DFT results

When an SnS-type monolayer of SnSe (in a form that is relaxed from a start with the two planes slid opposite ways, and the metals close together between the chalcogens, on the polar form's lattice) is calculated with r2SCAN (remark: not checked against measurements), the energy relative to the polar form is 177.47 meV per 4-atom cell.
When an O atom (in C5H13InNO; bonded to H and In, and to Zn of the surface; accepting an H bond from O) of the adsorbed product of the step O-InMe(dmp)* + H2O → O-In(OH)(dmp)* + CH4 (earlier: InMe2(dmp) binds at O-H and loses Me as CH4; dmp = 3-dimethylaminopropyl) on hydroxyl-terminated wurtzite ZnO(0001) with bridging OH at a surface density of 5.6 nm⁻² (θ = 0.92 nm⁻²) is calculated with HSE06 ΔSCF on r2SCAN+rVV10 geometries (remark: not checked against measurements; the slab has an unscreened polarization field; the product may have lower forms), the core-level O 1s binding-energy shift (relative to O bonded to 2 H in gaseous H2O) is -5.93 eV.